First-principles data

With r2SCAN+rVV10, we obtain for NiYBN (P4/nmm) a mass density of 6.35 g/cc, a decomposition energy (negative if stable) of -18 meV per atom, an E_coh of 6.34 eV atom⁻¹ and an electronic DOS g(EF) of 0.33 per eV per atom.
Calculations on Cu2BaTe2 (Pnma) with r2SCAN yield a mass density of 6.68 g/cc, a decomposition energy (negative if stable) of 28 meV per atom and an E_coh of 3.74 eV atom⁻¹.